DFT results

With DFT (r2SCAN), we obtain for H_i–H_i in sapphire (aluminium oxide) (energetically preferred configuration in each charge state) (remark: not checked against measurements) a lowest eigenvalue of the elastic dipole tensor in charge state +2, with the Fermi level at the VBM (positive for lattice expansion) of 4.0 eV, a median eigenvalue of P_ij for q = +2 and E_F = E_v (positive = lattice expansion) of 6.4 eV and a highest elastic dipole principal value for the defect with charge +2, Fermi level at the top of the valence band (expansion positive) of 28.3 eV.
Calculations on V_O–S_O in quartz (silicon(IV) oxide) (P3221) (at the lowest point of the migration energy curve) with DFT-PBEsol (remark: a rival form or path lies close; not checked against measurements) yield a P_min (q = 0), lowest principal value of the elastic dipole tensor P_ij (P > 0 for expansion) of -7.1 eV, a median of the three elastic dipole tensor eigenvalues for the defect with charge 0 (positive when the crystal tends to expand) of 1.9 eV and a highest principal component of the elastic dipole tensor, P_max (charge state 0, positive for expansion of the host) of 9.8 eV.